Formula & Space group & System & Functional & Remark & Electron affinity (EA) [eV] \\
\hline
ordered AlP0.4Sb0.6 & Imm2, orthorhombic & (1 0 0) surface, 8.3 Å slab & vdW-DF3-opt2 & - & 4.3 \\
In3Ga2As3Sb2 & Imm2, orthorhombic & (0 1 0) surface, 8.7 Å slab & BEEF-vdW & - & 4.3 \\
SnAu2F8 & P-1 & sheet, 2 layers & rVV10 & - & 7.6 \\
orthorhombic potassium cyanide & Pmmn, orthorhombic & (0 0 1) surface, 21.1 Å slab & r²SCAN+rVV10 & - & 1.6 \\
Zn5S2SeTe2 & R3m, rhombohedral & (11-20) surface, 6.0 Å slab & r2SCAN meta-GGA & - & 3.3 \\
AgGaP2Se6 & P-31c & sheet, 1 layer & HSE12 & - & 4.0 \\
MgPb3S3Se & Cm, monoclinic & (0 1 0) surface, 6.1 Å slab & r2SCAN meta-GGA & - & 4.0 \\
indium(III) arsenate & I41/amd, tetragonal & (1 0 0) surface, 10.3 Å slab & GGA-PBEsol & - & 6.1 \\
Cs2LiCrBr6 & P-3m1, trigonal & (10-10) surface, 12.9 Å slab & GGA-PBEsol & - & 3.6 \\
ordered ScP0.5As0.5 & R-3m, rhombohedral & (11-20) surface, 3.8 Å slab & HISS & - & 3.5 \\
Bi5SbSe3Te6 & Cm, monoclinic & two-dimensional structure, 2-layer-thick film & r²SCAN+D4 & doubtful & 4.8 \\
TaSe2H & R3m & sheet, 1 layer & rev-vdW-DF2 & - & 3.9 \\
SnPt3S2Se6 & Pm, monoclinic & two-dimensional structure, 1 monolayer & r²SCAN+D3(BJ)+SOC & doubtful & 4.7 \\
Ga3PAs2 & - & (010) film, about 10 Å thick ({10-10} on the underlying hexagonal axes) & HSE06 hybrid DFT & - & 3.6 \\
BaMoF6 & R-3m, rhombohedral & (11-20) surface, 7.5 Å slab & r2SCAN meta-GGA & - & 4.9 \\
Ga2AlNP2 & I-4m2, tetragonal & (1 0 0) surface, 5.5 Å slab & r²SCAN+D3(BJ) & - & 4.6 \\
strontium pyrovanadate & C2/m, monoclinic & (1 1 0) surface, 5.9 Å slab & HISS+SOC & - & 2.1 \\
InAl4N2P3 & R3m, rhombohedral & (11-20) surface, 3.6 Å slab & SG4 & - & 3.5 \\
ordered Hg0.5Zn0.5Se & Cm, monoclinic & (0 1 0) surface, 4.1 Å slab & HSE06 hybrid DFT & - & 3.6 \\
LaCN2F & Cmcm, orthorhombic & (1 0 0) surface, 5.8 Å slab & GGA-PBEsol & - & 2.0 \\
SrPb2O2Cl2 & C2/m, monoclinic & two-dimensional structure, 1 monolayer & TASK & - & 1.6 \\
OsSbTe & P21/c, monoclinic & (1 0 0) surface, 12.1 Å slab & GGA-PBEsol & - & 4.5 \\
Hg4ZnSe4Te & Imm2, orthorhombic & (0 1 0) surface, 8.7 Å slab & r2SCAN meta-GGA & - & 4.5 \\
AuGaS2 & Cc & (010) surface, 4.2 Å film & rev-vdW-DF2 & - & 4.1 \\